Simulation summary

Within DFT-LDA, potassium trifluorostannate(II) (No. 11) (remark: doubtful) is found to have a hole mass (harmonic mean over directions) of 2.694 m_e.
Within MS-B86bl, CsScSeTe (No. 160) is found to have a hole mass (harmonic mean over directions) of 0.389 m_e.
lithium stannate (No. 36) was studied in WC, where its hole mass (harmonic mean over directions) equals 1.334 m_e.
Within r²SCAN+D3(BJ), BaZnAsI (No. 166) is found to have a hole mass (harmonic mean over directions) of 0.342 m_e.
Within BEEF-vdW, Ag2Au2SnPbO4 (No. 5) is found to have a hole mass (harmonic mean over directions) of 0.627 m_e and an energy of mixing from AgAuPbO2 and AgAuSnO2 in the C2/c structure of -2.879 meV/atom.
Within DFT-LDA, Zn6S2Te3Se (No. 8) is found to have a hole mass (harmonic mean over directions) of 0.186 m_e.
lead zinc selenide (PbZnSe2) (No. 186) was studied in OFR2, where its hole mass (harmonic mean over directions) equals 0.494 m_e.
GaB5P6 (No. 157) was studied in GGA-PBEsol, where its hole mass (harmonic mean over directions) equals 0.337 m_e, its shear modulus (Hill average) equals 129.1 GPa, its Young's modulus (Hill average) equals 300.9 GPa, its highest zone-centre vibration of the computed cell equals 798.1 cm⁻¹, its energy of mixing from GaP and BP in the P63mc structure equals 97.66 meV/atom and its Poisson's ratio (Hill average) equals 0.166.
Within r²SCAN+rVV10, FrRbCuAgTe2 (No. 12) is found to have a hole mass (harmonic mean over directions) of 0.193 m_e and an energy of mixing from FrRbAg2Te2 and FrRbCu2Te2 in the P-3m1 structure of 6.903 meV/atom.
Within DFT-LDA, sodium mercury tin chloride (Na2HgSnCl6) (No. 146) is found to have a hole mass (harmonic mean over directions) of 1.284 m_e.
Within vdW-DF-C09, hafnium platinum oxide (HfPtO4) (No. 109) is found to have a hole mass (harmonic mean over directions) of 1.511 m_e.
Within r²SCAN, ZnTiTeO6 (No. 149) (remark: doubtful) is found to have a hole mass (harmonic mean over directions) of 2.857 m_e.
Within DFT-LDA, potassium lithium zinc telluride (KLiZnTe2) (No. 119) (remark: doubtful) is found to have a hole mass (harmonic mean over directions) of 0.644 m_e.
potassium gold hydride (K2AuH) (No. 166) was studied in r²SCAN, where its hole mass (harmonic mean over directions) equals 1.792 m_e.
Within optB88-vdW, Cs4Ag2PAs (No. 38) is found to have a hole mass (harmonic mean over directions) of 1.041 m_e.
Within HSEsol, strontium copper palladium chloride (Sr2CuPdCl8) (No. 69) (remark: not the ground state; doubtful) is found to have a hole mass (harmonic mean over directions) of 0.850 m_e.
Li2AcBSe4 (I-42m) was studied in r²SCAN, where its hole mass (harmonic mean over directions) equals 0.631 m_e and its highest zone-centre vibration of the computed cell equals 553.2 cm⁻¹.
Li2CaOSe (No. 123) was studied in r²SCAN+D4, where its hole mass (harmonic mean over directions) equals 0.708 m_e.
Within GGA-PBEsol, SrGeBr6 (No. 225) (remark: doubtful: the gap is so narrow that the bands may be inverted) is found to have a hole mass (harmonic mean over directions) of 1.545 m_e.
SrGe2Br3Cl3 (No. 8) was studied in SCAN+rVV10, where its hole mass (harmonic mean over directions) equals 1.237 m_e.
potassium barium arsenide (KBaAs) (No. 216) was studied in SCAN (remark: doubtful), where its hole mass (harmonic mean over directions) equals 1.272 m_e.
BaSrPtO3 (C2/m) was studied in BLYP, where its hole mass (harmonic mean over directions) equals 1.670 m_e.
Within r²SCAN, Ba3MgO4 (Pm-3m) is found to have a hole mass (harmonic mean over directions) of 0.874 m_e.
Ba2SrIn3Sn3H3 (R3) was studied in SCAN, where its hole mass (harmonic mean over directions) equals 0.055 m_e.
Within TASK, AlIn3Ge2S2 (No. 5) is found to have a hole mass (harmonic mean over directions) of 0.620 m_e.
Within GGA-PBEsol, NaTlInNbTe4 (No. 23) is found to have a hole mass (harmonic mean over directions) of 0.411 m_e, a shear modulus (Hill average) of 5.08 GPa, a Young's modulus (Hill average) of 14.11 GPa, a Poisson's ratio (Hill average) of 0.390 and a longitudinal speed of sound in a polycrystal of 2.153 km/s.
RbIBr (No. 12) was studied in r²SCAN+D3(BJ) (remark: doubtful), where its hole mass (harmonic mean over directions) equals 2.634 m_e.
Within DFT-LDA, cesium lutetium ruthenium hydride (CsLuRuH6) (No. 216) is found to have a hole mass (harmonic mean over directions) of 2.990 m_e.
Within SCAN, BaSb2Te4 (No. 166) is found to have a hole mass (harmonic mean over directions) of 0.220 m_e.
tetraarsenic pentasulfide (No. 4) was studied in r²SCAN+D3(BJ)-ATM, where its hole mass (harmonic mean over directions) equals 1.359 m_e.
Within GGA-PBEsol, Al5P2As3 (Imm2) is found to have a hole mass (harmonic mean over directions) of 0.314 m_e, a shear modulus (Hill average) of 41.97 GPa, a Young's modulus (Hill average) of 106.7 GPa, a Poisson's ratio (Hill average) of 0.272 and a Vickers hardness (empirical estimate) of 6.337 GPa.
Within r²SCAN, BaSrI3Cl (R3m) is found to have a hole mass (harmonic mean over directions) of 0.996 m_e and a highest zone-centre vibration of the computed cell of 133.5 cm⁻¹.